Calculated properties

## gaseous PEt2, name: diethylphosphorus
binary-encounter-Bethe (BEB) theory on G0W0 levels//ωB97X-D3(BJ) results
remark: not checked against measurements
total electron impact ionisation cross-section at 70 eV: 16.3 Å²
total electron impact ionisation cross-section at 100 eV: 15.5 Å²
total electron impact ionisation cross-section at 200 eV: 11.9 Å²
total electron impact ionisation cross-section at 500 eV: 6.81 Å²
total electron impact ionisation cross-section at 1000 eV: 4.08 Å²

## gaseous SiCpF3, name: (cyclopentadienyl)trifluorosilane
binary-encounter-Bethe (BEB) theory on G0W0 levels//ωB97X-D3(BJ) results
remark: not checked against measurements
total electron impact ionisation cross-section at 70 eV: 16.6 Å²
total electron impact ionisation cross-section at 100 eV: 16.7 Å²
total electron impact ionisation cross-section at 200 eV: 13.9 Å²
total electron impact ionisation cross-section at 500 eV: 8.56 Å²
total electron impact ionisation cross-section at 1000 eV: 5.29 Å²

## gaseous ZnMe(tBu), name: (tert-butyl)(methyl)zinc
binary-encounter-Bethe (BEB) theory on G0W0 levels//ωB97X-D3(BJ) results
remark: not checked against measurements
total electron impact ionisation cross-section at 70 eV: 18.3 Å²
total electron impact ionisation cross-section at 100 eV: 17.9 Å²
total electron impact ionisation cross-section at 200 eV: 14.6 Å²
total electron impact ionisation cross-section at 500 eV: 8.91 Å²
total electron impact ionisation cross-section at 1000 eV: 5.54 Å²

## gaseous NiS, name: nickel monosulfide
binary-encounter-Bethe (BEB) theory on Hartree-Fock orbitals with an ωB97M-V threshold results
remark: not checked against measurements
total electron impact ionisation cross-section at 70 eV: 7.25 Å²
total electron impact ionisation cross-section at 100 eV: 7.08 Å²
total electron impact ionisation cross-section at 200 eV: 5.90 Å²
total electron impact ionisation cross-section at 500 eV: 3.77 Å²
total electron impact ionisation cross-section at 1000 eV: 2.40 Å²

## gaseous GaMe2(OiPr), name: isopropoxodimethylgallium
binary-encounter-Bethe (BEB) theory on G0W0 levels//ωB97X-D3(BJ) results
remark: not checked against measurements
total electron impact ionisation cross-section at 70 eV: 20.1 Å²
total electron impact ionisation cross-section at 100 eV: 19.7 Å²
total electron impact ionisation cross-section at 200 eV: 16.0 Å²
total electron impact ionisation cross-section at 500 eV: 9.67 Å²
total electron impact ionisation cross-section at 1000 eV: 5.98 Å²

## gaseous GaMe3(SMe2), name: (dimethyl sulfide)trimethylgallium
binary-encounter-Bethe (BEB) theory on G0W0 levels//ωB97X-D3(BJ) results
remark: not checked against measurements
total electron impact ionisation cross-section at 70 eV: 23.7 Å²
total electron impact ionisation cross-section at 100 eV: 22.8 Å²
total electron impact ionisation cross-section at 200 eV: 18.0 Å²
total electron impact ionisation cross-section at 500 eV: 10.6 Å²
total electron impact ionisation cross-section at 1000 eV: 6.51 Å²

## gaseous Nb(iPr)Cl4, name: tetrachloro(isopropyl)niobium
binary-encounter-Bethe (BEB) theory on Hartree-Fock orbitals with an ωB97M-V threshold results
remark: not checked against measurements
total electron impact ionisation cross-section at 70 eV: 23.4 Å²
total electron impact ionisation cross-section at 100 eV: 22.7 Å²
total electron impact ionisation cross-section at 200 eV: 17.9 Å²
total electron impact ionisation cross-section at 500 eV: 10.4 Å²
total electron impact ionisation cross-section at 1000 eV: 6.30 Å²

## gaseous SiCl2(NCO), name: dichloro(isocyanato)silicon
binary-encounter-Bethe (BEB) theory on G0W0 levels//ωB97X-D3(BJ) results
remark: not checked against measurements
total electron impact ionisation cross-section at 70 eV: 13.8 Å²
total electron impact ionisation cross-section at 100 eV: 13.5 Å²
total electron impact ionisation cross-section at 200 eV: 10.7 Å²
total electron impact ionisation cross-section at 500 eV: 6.30 Å²
total electron impact ionisation cross-section at 1000 eV: 3.82 Å²

## gaseous NMe2Pr, name: N,N-dimethylpropylamine
binary-encounter-Bethe (BEB) theory on G0W0 levels//ωB97X-D3(BJ) results
remark: not checked against measurements
total electron impact ionisation cross-section at 70 eV: 17.5 Å²
total electron impact ionisation cross-section at 100 eV: 17.0 Å²
total electron impact ionisation cross-section at 200 eV: 13.4 Å²
total electron impact ionisation cross-section at 500 eV: 7.84 Å²
total electron impact ionisation cross-section at 1000 eV: 4.74 Å²

## gaseous MoCl2Br2, name: dibromodichloromolybdenum
binary-encounter-Bethe (BEB) theory on G0W0 levels//ωB97X-D3(BJ) results
remark: not checked against measurements
total electron impact ionisation cross-section at 70 eV: 20.0 Å²
total electron impact ionisation cross-section at 100 eV: 19.0 Å²
total electron impact ionisation cross-section at 200 eV: 14.6 Å²
total electron impact ionisation cross-section at 500 eV: 8.30 Å²
total electron impact ionisation cross-section at 1000 eV: 4.97 Å²

## gaseous CoCl2(NH3), name: amminedichlorocobalt
binary-encounter-Bethe (BEB) theory on G0W0 levels//ωB97X-D3(BJ) results
remark: not checked against measurements
total electron impact ionisation cross-section at 70 eV: 13.1 Å²
total electron impact ionisation cross-section at 100 eV: 13.0 Å²
total electron impact ionisation cross-section at 200 eV: 10.8 Å²
total electron impact ionisation cross-section at 500 eV: 6.71 Å²
total electron impact ionisation cross-section at 1000 eV: 4.18 Å²

## gaseous SiMe3(NHMe), name: trimethyl(methylamino)silane
binary-encounter-Bethe (BEB) theory on G0W0 levels//ωB97X-D3(BJ) results
remark: not checked against measurements
total electron impact ionisation cross-section at 70 eV: 18.9 Å²
total electron impact ionisation cross-section at 100 eV: 18.2 Å²
total electron impact ionisation cross-section at 200 eV: 14.2 Å²
total electron impact ionisation cross-section at 500 eV: 8.18 Å²
total electron impact ionisation cross-section at 1000 eV: 4.92 Å²

## gaseous GaCl(NEt2), name: chloro(diethylamido)gallium
binary-encounter-Bethe (BEB) theory on G0W0 levels//ωB97X-D3(BJ) results
remark: not checked against measurements
total electron impact ionisation cross-section at 70 eV: 20.8 Å²
total electron impact ionisation cross-section at 100 eV: 20.1 Å²
total electron impact ionisation cross-section at 200 eV: 16.1 Å²
total electron impact ionisation cross-section at 500 eV: 9.60 Å²
total electron impact ionisation cross-section at 1000 eV: 5.91 Å²

## gaseous SiBr(NMe2), name: bromo(dimethylamido)silicon
binary-encounter-Bethe (BEB) theory on G0W0 levels//ωB97X-D3(BJ) results
remark: not checked against measurements
total electron impact ionisation cross-section at 70 eV: 16.2 Å²
total electron impact ionisation cross-section at 100 eV: 15.4 Å²
total electron impact ionisation cross-section at 200 eV: 11.7 Å²
total electron impact ionisation cross-section at 500 eV: 6.67 Å²
total electron impact ionisation cross-section at 1000 eV: 3.99 Å²

## gaseous Mo(CO)3(PF3), name: tricarbonyl(trifluorophosphine)molybdenum
binary-encounter-Bethe (BEB) theory on G0W0 levels//ωB97X-D3(BJ) results
remark: not checked against measurements
total electron impact ionisation cross-section at 70 eV: 20.7 Å²
total electron impact ionisation cross-section at 100 eV: 21.1 Å²
total electron impact ionisation cross-section at 200 eV: 18.0 Å²
total electron impact ionisation cross-section at 500 eV: 11.2 Å²
total electron impact ionisation cross-section at 1000 eV: 6.99 Å²

## gaseous Zr(NMe2)3(OSiH3), name: tris(dimethylamido)(siloxo)zirconium
binary-encounter-Bethe (BEB) theory on G0W0 levels//ωB97X-D3(BJ) results
remark: not checked against measurements
total electron impact ionisation cross-section at 70 eV: 37.2 Å²
total electron impact ionisation cross-section at 100 eV: 36.1 Å²
total electron impact ionisation cross-section at 200 eV: 28.6 Å²
total electron impact ionisation cross-section at 500 eV: 16.7 Å²
total electron impact ionisation cross-section at 1000 eV: 10.1 Å²

## gaseous TeI4, name: tellurium tetraiodide
binary-encounter-Bethe (BEB) theory on G0W0 levels//ωB97X-D3(BJ) results
remark: not checked against measurements
total electron impact ionisation cross-section at 70 eV: 27.5 Å²
total electron impact ionisation cross-section at 100 eV: 24.8 Å²
total electron impact ionisation cross-section at 200 eV: 17.6 Å²
total electron impact ionisation cross-section at 500 eV: 9.51 Å²
total electron impact ionisation cross-section at 1000 eV: 5.57 Å²

## gaseous Sc(OMe)3, name: trimethoxoscandium
binary-encounter-Bethe (BEB) theory on G0W0 levels//ωB97X-D3(BJ) results
remark: not checked against measurements
total electron impact ionisation cross-section at 70 eV: 18.8 Å²
total electron impact ionisation cross-section at 100 eV: 18.7 Å²
total electron impact ionisation cross-section at 200 eV: 15.3 Å²
total electron impact ionisation cross-section at 500 eV: 9.23 Å²
total electron impact ionisation cross-section at 1000 eV: 5.65 Å²

## gaseous Mn(CF3)(CO)4, name: tetracarbonyl(trifluoromethyl)manganese
binary-encounter-Bethe (BEB) theory on Hartree-Fock orbitals with an ωB97M-V threshold results
remark: not checked against measurements
total electron impact ionisation cross-section at 70 eV: 15.7 Å²
total electron impact ionisation cross-section at 100 eV: 16.8 Å²
total electron impact ionisation cross-section at 200 eV: 15.4 Å²
total electron impact ionisation cross-section at 500 eV: 10.1 Å²
total electron impact ionisation cross-section at 1000 eV: 6.46 Å²

## gaseous LaCl2(NHtBu), name: (tert-butylamido)dichlorolanthanum
binary-encounter-Bethe (BEB) theory on Hartree-Fock orbitals with an ωB97M-V threshold results
remark: not checked against measurements
total electron impact ionisation cross-section at 70 eV: 23.9 Å²
total electron impact ionisation cross-section at 100 eV: 23.1 Å²
total electron impact ionisation cross-section at 200 eV: 18.2 Å²
total electron impact ionisation cross-section at 500 eV: 10.6 Å²
total electron impact ionisation cross-section at 1000 eV: 6.36 Å²

## gaseous AlF(NH2), name: amidofluoroaluminium
binary-encounter-Bethe (BEB) theory on G0W0 levels//ωB97X-D3(BJ) results
remark: not checked against measurements
total electron impact ionisation cross-section at 70 eV: 6.77 Å²
total electron impact ionisation cross-section at 100 eV: 6.67 Å²
total electron impact ionisation cross-section at 200 eV: 5.44 Å²
total electron impact ionisation cross-section at 500 eV: 3.28 Å²
total electron impact ionisation cross-section at 1000 eV: 2.01 Å²

## gaseous FeO, name: iron monoxide
binary-encounter-Bethe (BEB) theory on G0W0 levels//ωB97X-D3(BJ) results
remark: not checked against measurements
total electron impact ionisation cross-section at 70 eV: 6.22 Å²
total electron impact ionisation cross-section at 100 eV: 6.36 Å²
total electron impact ionisation cross-section at 200 eV: 5.64 Å²
total electron impact ionisation cross-section at 500 eV: 3.73 Å²
total electron impact ionisation cross-section at 1000 eV: 2.38 Å²

## gaseous MoBr2(CO), name: dibromo(carbonyl)molybdenum
binary-encounter-Bethe (BEB) theory on G0W0 levels//ωB97X-D3(BJ) results
remark: not checked against measurements
total electron impact ionisation cross-section at 70 eV: 17.2 Å²
total electron impact ionisation cross-section at 100 eV: 16.3 Å²
total electron impact ionisation cross-section at 200 eV: 12.7 Å²
total electron impact ionisation cross-section at 500 eV: 7.32 Å²
total electron impact ionisation cross-section at 1000 eV: 4.41 Å²

## gaseous SnMe3(NHtBu), name: (tert-butylamido)trimethyltin
binary-encounter-Bethe (BEB) theory on G0W0 levels//ωB97X-D3(BJ) results
remark: not checked against measurements
total electron impact ionisation cross-section at 70 eV: 28.7 Å²
total electron impact ionisation cross-section at 100 eV: 27.5 Å²
total electron impact ionisation cross-section at 200 eV: 21.4 Å²
total electron impact ionisation cross-section at 500 eV: 12.3 Å²
total electron impact ionisation cross-section at 1000 eV: 7.39 Å²